Within r2SCAN, a freestanding 0.64-nm-thick (110)-oriented thin film of cubic IrAl [Pm3̄m] (3 atomic layers, with 7.9 O atoms/nm² adsorbed in an ordered layer on the top face, 300 K, current along [001]) (remark: not checked against measurements) is found to have a ballistic-limit G/W (chemical potential shift Δμ = -0.2 eV) of 6.62 G₀/nm, a ballistic-limit G/W (chemical potential shift Δμ = -0.1 eV) of 7.17 G₀/nm, a ballistic-limit G/W (chemical potential shift Δμ = +0.1 eV) of 7.30 G₀/nm and a ballistic-limit G/W (chemical potential shift Δμ = +0.2 eV) of 7.28 G₀/nm.

Within r2SCAN+rVV10, HBr adsorbate on a fluorinated wurtzite-type ZnO(101̄0) slab, 11.9 F atoms/nm² (coverage 0.75 per nm², intact) (remark: the surface is metastable, as it has a lower form; at best metastable, as a reacted form is lower in r2SCAN+rVV10) is found to have a slab deformation energy of 0.23 eV, an adsorbate preparation energy of 0.02 eV, an interaction term of the adsorption energy, with adsorbate and surface in their deformed geometries of -0.71 eV, an E_ads,nl (nonlocal dispersion part of the adsorption energy) of -0.20 eV, a ΔE_ZPE on adsorption of 0.05 eV and a highest harmonic wavenumber of the adsorbate of 2130 cm^-1.

A Ga atom (with a share of the trapped electrons; neighbours O at 1.86, 1.88 and 1.88 Å; nearest metal In at 2.70 Å; 3.15 Å from the defect) at interstitial H (charge -1; as a hydroxyl; nearest metals In at 2.4 Å, In at 2.5 Å, Zn at 2.6 Å, Zn at 2.8 Å and Ga at 3.1 Å) in low-density a-InGaZnO₄ (ρ = 5.24 g/cm³) was studied in r2SCAN (remark: not checked against measurements; a learned potential made the glass; metals trap two of the electrons, and in HSE06 such forms are almost never as stable as charge +1; includes a lasting rearrangement of the glass; without the cell's charged background, about 0.2 eV higher per unit of positive charge; with the core hole its sign may differ), where its Ga 1s binding energy shift without final-state effects, relative to the Ga average in the defect-free film equals -0.19 eV and its initial-state Ga 1s core-level shift (CLS) from the same atom's binding energy in the pristine structure equals 0.02 eV.

an AbA-CaC-stacked bilayer of Janus H-MoSTe (S-Mo-Te, bottom to top) on WSe₂ (sites lettered from the bottom, anions in capitals, strained to a common lattice) was studied in r2SCAN+rVV10 (remark: not checked against measurements), where its total energy relative to the AbA BcB configuration equals 7.78 meV per unit cell, its interlayer spacing d (between the facing atomic planes) equals 3.157 Å, its potential step ΔV (upper minus lower vacuum) equals 1474.8 mV, its frequency of the shearing vibration between rigid layers equals 14.8 cm^-1, its interlayer breathing mode frequency in the rigid-layer approximation equals 27.5 cm^-1 and its net number of electrons transferred per unit area from the lower layer to the upper layer equals 1.84 ×10¹² cm⁻².

interstitial F in amorphous In-Zn oxide (In:Zn = 1:1) (Fermi level at the conduction band minimum, against ½F2) was studied in HSE06 (relaxed in HSE06) (remark: a learned potential made the glass; not checked against measurements), where its SD of E_form over sites (charge state -1) equals 0.29 eV.

Within transition-state theory on optB88-vdW//r2SCAN+rVV10, the reaction [C2H3O2]* + Ta(NMe2)5 → NMe2* + [C2H3O2]Ta(NMe2)4 (Ta(NMe2)5 = pentakis(dimethylamido)tantalum) at a full inhibitor layer of acetic acid (bound by AcOH + OH* → C2H3O2* + H2O; 3.4 per nm²), less one molecule per cell, on amorphous SiO₂ surface bearing 4.1 OH groups per nm² (1.45 nm² cell, gas at 10 Pa) (remark: not checked against measurements; an unconfirmed saddle; one patch of a glass that a learned potential made; the separated products may be too high; the slab has a lower form; with estimated vibrations) is found to have a log10 of the net rate per site in s⁻¹ at 150 °C, ignoring competing reactions of -7.0, a log10 of the net rate per site in s⁻¹ at 250 °C, ignoring competing reactions of -6.2 and a log10 of the net rate per site in s⁻¹ at 350 °C, ignoring competing reactions of -5.7.

sulfur at the coincidence-lattice interface between the (110) face of Mo and the (001) face of TiN (one solute atom per 0.84 nm², matched at 12:10 surface cells, rotated by 26.2°, TiN strained by -1.9% and -4.1%) was studied in r2SCAN (remark: not checked against measurements; an idealized interface, with no sites tried inside the TiN), where its min E_seg vs. substitutional solute in bulk Mo (E_seg < 0: segregation favored) equals -3.48 eV.

a threefold-coordinated In atom (two P neighbors, one O neighbor, one dangling bond) near the Al₂O₃/In-terminated InP(001) interface (0.4 Å into the InP from interface 2, the lower cation-terminated (001) face of InP against Al2O3, total charge 0, reaction: In• + H2O → In-OH + H) was studied in HSE06 (remark: one path at one site in one model; the released atom ends up bonded, not free; not checked against measurements), where its apparent activation energy relative to the separated neutral dangling bond and gas-phase H₂O equals 1.15 eV.

Within r2SCAN + spin-orbit coupling, tetragonal BaMg₄Ge₃ [P4/mmm] (r2SCAN structure) (remark: its Fermi surface is small, so slight doping could change this greatly) is found to have a mean Fermi velocity vF of 3.99 ×10⁵ m/s.

the reactant complex of the gas-phase oxidative addition CuCp + Si2H6 → Cu(SiH3)2Cp (singlet) was studied in r2SCAN-D4//ωB97X-D3(BJ) (remark: not checked against measurements), where its H(298 K) − ΣH(free reactants, 298 K) equals -156.0 kJ/mol.

Within r2SCAN, an O atom (bonded to 3 Ga; 2.67 Å from the defect) at an O vacancy holding one H (charge +1; as H on metal; the missing O was bonded to 3 Ga; nearest metals Ga at 1.7 Å, Ga at 1.9 Å, Ga at 2.5 Å, Ga at 3.1 Å and Ga at 3.5 Å) in amorphous Ga2O3 (remark: such values missed their lab check; a learned potential made the glass) is found to have an oxygen-17 quadrupolar coupling C_Q of 4.89 MHz and an EFG asymmetry parameter η of 0.66.

Within r2SCAN, silver atom replacing ruthenium at the Σ3 [11̄0](112) symmetric tilt grain boundary in RuAl of CsCl type (most stable site, one solute atom per 0.87 nm²) (remark: the host has moments that may be an artifact) is found to have a r_min(Ag–Al) measured from the solute of 2.65 Å, a r_min(Ag–Ru) measured from the solute of 2.96 Å, an atoms-in-molecules (AIM) charge of the Ag solute atom of -0.98 e and a site volume of the Ag solute from Voronoi tessellation of 14.9 Å3.

Within transition-state theory on rev-vdW-DF2//r2SCAN+rVV10, the etch step (*Ge)2(*SiH)GeH + H2O(g) → (*Ge)2GeH(OH) + *SiH2 (H2O breaking the Ge-Si dimer bond) on Si0.5Ge0.5(100)-(2×1), with one H on each dimer atom (1.22 nm² cell) (remark: r2SCAN+rVV10 missed its lab check on barriers; one random arrangement of the alloy) is found to have a log10 of the reaction rate per free site (s⁻¹) from the gas at 1 Torr and 25 °C of -17.4, a log10 of the reaction rate per free site (s⁻¹) from the gas at 1 Torr and 250 °C of -8.6, a log10 of the reaction rate per free site (s⁻¹) from the gas at 1 Torr and 600 °C of -3.9, a base-10 logarithm of the forward rate constant in s⁻¹ at 25 °C, with the adsorbed state as the initial state of -10.9 and a base-10 logarithm of the forward rate constant in s⁻¹ at 250 °C, with the adsorbed state as the initial state of -1.2.

Within harmonic transition-state theory on RPBE//rev-vdW-DF2, the reaction MoOCl2* → MoOCl* + Cl* on Mo/Si-terminated tetragonal MoSi2(110) (remark: the saddle has no imaginary mode on a rigid slab) is found to have a log10 of the forward rate constant in s⁻¹ at 200 °C of 13.0, a log10 of the forward rate constant in s⁻¹ at 300 °C of 13.1, a log10 of the forward rate constant in s⁻¹ at 400 °C of 13.1 and a log10 of the reverse rate constant in s⁻¹ at 300 °C, per site at unit coverages of 9.9.

Within PBEsol on rescaled r2SCAN geometries, a freestanding [111]-oriented nanowire, 0.45 nm in diameter, of cubic RhSi [P2₁3] (10 atoms per repeat, as Rh5Si5, 300 K, current along the wire) (remark: not checked against measurements; partly reconstructed from the ideal cut; very sensitive to the Fermi level) is found to have a ballistic conductance Gb of 1.27 G₀, a Sharvin conductance per unit cross section GSh/A of 0.626 ×10¹⁵ S/m², a ballistic conductance per unit area normalised by its bulk value of 6.10 and a relative conductivity σ/σ_bulk (constant-τ approximation, same τ for both) of 7.20.

Within PBE0-D3(BJ)//ωB97X-D3(BJ), the gas-phase dissociative electron attachment e⁻ + SiHMeCl → SiHCl + CH3⁻ (remark: not checked against measurements) is found to have a thermochemical onset at 0 K of 2.68 eV.

Within LAK on r2SCAN geometries, an H atom (neighbours Zn at 1.81 Å (which has 4 O); nearest O at 2.17 and 2.25 Å) with the most spin in its sphere at interstitial H (charge 0; as H on metal; nearest metals Zn at 1.8 Å, Zn at 2.3 Å, Zn at 2.4 Å, Ga at 2.7 Å and Ga at 2.8 Å) in Ga-Zn-O in the amorphous phase (Ga:Zn at. ratio 1:2) (remark: a learned potential made the glass; the structure isn't a minimum in HSE06; this form is never the stable one in HSE06) is found to have a local s spin magnetization inside the PAW sphere of 0.262 electrons.

the 180-degree domain wall lying in (100) in ferroelectric Pca21 HfO₂ (with the tetragonal pattern kept and the polar layers in register, at -3% biaxial strain across the polar axis) was studied in LDA on r2SCAN+rVV10 geometries (remark: not checked against measurements), where its DW energy equals 319.7 mJ/m² and its coherent domain-wall motion barrier per step, with O kept in its cation tetrahedron equals 76.8 mJ/m².

Within optB88-vdW//rev-vdW-DF2, the reaction SiCH3* → CH3* + Si* on Cu(111) (remark: the same calculation in rev-vdW-DF2 missed its lab check) is found to have an energy barrier for the surface reaction from the adsorbed initial state of 1.52 eV.

gaseous MgClBr was studied in PBE0-D3(BJ), where its Mg-Cl bond length (central atom to ligand) equals 2.169 Å, its Mg-Br bond length (central atom to ligand) equals 2.312 Å, its IAO net atomic charge on the central magnesium atom equals 1.57 e and its central-atom Mg charge from Bader charge analysis equals 1.68 e.

The C interstitial (Cᵢ) in diamond cubic Si [Fd3̄m] (charge 0, C2v symmetry, local vibrational mode: the highest of 2) was studied in PBEsol at r2SCAN's lattice, where its harmonic frequency calculated in the 64-atom host supercell with one k-point equals 957 cm^-1.

Within DD-r2SCAN, a Si monovacancy (VSi) in orthorhombic Si₂N₂O [Cmc2₁] (net spin 1 μB at charge -1 and 0 μB at charge -2, in a metastable form at charge -2) (remark: one charge is never the lowest (negative U); such values missed their lab check) is found to have an E(q = -1, Req of q = -2) − E(q = -1, Req of q = -1) of 1.18 eV, a dimensionless Huang–Rhys coupling constant S for the defect relaxing in charge state -1 from its charge -2 geometry of 16, an effective phonon frequency ħΩ for charge state -1 in the -1/-2 configuration coordinate diagram of 66 meV, an E(q = -2, Req of q = -1) − E(q = -2, Req of q = -2) of 1.23 eV, a dimensionless Huang–Rhys coupling constant S for the defect relaxing in charge state -2 from its charge -1 geometry of 16 and an effective phonon frequency ħΩ for charge state -2 in the -1/-2 configuration coordinate diagram of 71 meV.

The initial uptake of HfCl4 after the inhibitor butylphosphonic acid (100 Pa; a full layer wherever it stays) on Si(100)-(2×1), with one H on each dimer atom versus amorphous SiO2 with 4.1 OH per nm² (precursor at 10 Pa) was studied in transition-state theory on r2SCAN+rVV10 (no better than guessing on published processes) (remark: this method missed its lab check on sticking probabilities; first steps on ideal surfaces, not a film's selectivity; one patch of a glass that a learned potential made; the limits are for a further step that takes 1 s or no time; the slab has a lower form; this approach missed its lab check on selectivity; uptake on SiO2 may be too high), where its lower-limit uptake-rate ratio of hydrogen-passivated silicon to SiO₂ at 150 °C (log10 scale) equals -20.1, its lower-limit uptake-rate ratio of hydrogen-passivated silicon to SiO₂ at 250 °C (log10 scale) equals -17.1, its lower-limit uptake-rate ratio of hydrogen-passivated silicon to SiO₂ at 350 °C (log10 scale) equals -15.0, its upper bound on log10 of the ratio of the uptake rate on H-terminated Si to that on SiO₂ at 150 °C equals -13.7, its upper bound on log10 of the ratio of the uptake rate on H-terminated Si to that on SiO₂ at 250 °C equals -11.9 and its upper bound on log10 of the ratio of the uptake rate on H-terminated Si to that on SiO₂ at 350 °C equals -10.7.

the reaction AlHF* → AlF* + H* on Ir(111) was studied in harmonic transition-state theory on optB88-vdW//rev-vdW-DF2 (remark: the same calculation in rev-vdW-DF2 missed its lab check on barriers; a bond is so stretched that an adsorbate may be little more than its pieces; no saddle was found on the path), where its log10 of the forward rate constant in s⁻¹ at 200 °C equals 11.6, its log10 of the forward rate constant in s⁻¹ at 300 °C equals 12.0 and its log10 of the forward rate constant in s⁻¹ at 400 °C equals 12.3.